Computed values

Within DFT-r2SCAN, Au$_2$AgCa in No. 59 is found to have a mean Bader basin volume (Ca) of 12.4 Å³, a mean Bader basin volume (Ag) of 19.4 Å³ and a mean Bader basin volume (Au) of 24.5 Å³.
Within DFT-r2SCAN, BaMgAu5Si2 in P4/mmm is found to have a mean Bader basin volume (Ba) of 27.6 Å³, a mean Bader basin volume (Mg) of 6.0 Å³, a mean Bader basin volume (Au) of 28.7 Å³ and a mean Bader basin volume (Si) of 12.8 Å³.
Within DFT-r2SCAN, SnSrO$_3$ in No. 15 is found to have a mean Bader basin volume (Sr) of 17.7 Å³, a mean Bader basin volume (Sn) of 10.7 Å³ and a mean Bader basin volume (O) of 15.9 Å³.
Within DFT-r2SCAN, Co$_3$CeB$_2$ in No. 191 is found to have a mean Bader basin volume (Ce) of 16.7 Å³, a mean Bader basin volume (Co) of 10.8 Å³ and a mean Bader basin volume (B) of 8.4 Å³.
Within DFT-r2SCAN, Zn$_2$PdHf in No. 216 is found to have a mean Bader basin volume (Hf) of 13.8 Å³, a mean Bader basin volume (Pd) of 20.2 Å³ and a mean Bader basin volume (Zn) of 14.6 Å³.
Within DFT-r2SCAN, SnNa$_4$O$_4$ in No. 2 is found to have a mean Bader basin volume (Na) of 9.1 Å³, a mean Bader basin volume (Sn) of 14.7 Å³ and a mean Bader basin volume (O) of 20.4 Å³.
YYbSe$_3$ in No. 63 was studied in r2SCAN+rVV10, where its mean Bader basin volume (Yb) equals 15.0 Å³, its mean Bader basin volume (Y) equals 15.4 Å³ and its mean Bader basin volume (Se) equals 31.7 Å³.
Within DFT-r2SCAN, CaRb$_2$P$_2$O$_6$ in No. 166 is found to have a mean Bader basin volume (Rb) of 24.0 Å³, a mean Bader basin volume (Ca) of 11.9 Å³, a mean Bader basin volume (P) of 5.3 Å³ and a mean Bader basin volume (O) of 16.8 Å³.
Within DFT-r2SCAN, Al$_5$PtCo$_4$ in No. 123 is found to have a mean Bader basin volume (Co) of 18.1 Å³, a mean Bader basin volume (Pt) of 22.3 Å³ and a mean Bader basin volume (Al) of 5.2 Å³.
Within r2SCAN+rVV10, ordered In$_{0.5}$Ga$_{0.5}$Br$_2$ in No. 13 is found to have a mean Bader basin volume (In) of 32.2 Å³, a mean Bader basin volume (Ga) of 12.5 Å³ and a mean Bader basin volume (Br) of 38.3 Å³.
NaBO$_2$ in No. 167 was studied in DFT-r2SCAN, where its mean Bader basin volume (Na) equals 8.3 Å³, its mean Bader basin volume (B) equals 1.6 Å³ and its mean Bader basin volume (O) equals 16.5 Å³.
AuAgBaGeS$_4$ in No. 5 was studied in r2SCAN+rVV10, where its mean Bader basin volume (Ag) equals 21.3 Å³, its mean Bader basin volume (Ba) equals 26.9 Å³, its mean Bader basin volume (Au) equals 24.9 Å³, its mean Bader basin volume (Ge) equals 12.6 Å³ and its mean Bader basin volume (S) equals 26.6 Å³.